DFT results

Formula  Symmetry  Method  net spin moment [μB/atom]
LaCo$_{2}$SiN  Cmcm  DFT (PBEsol)  0.2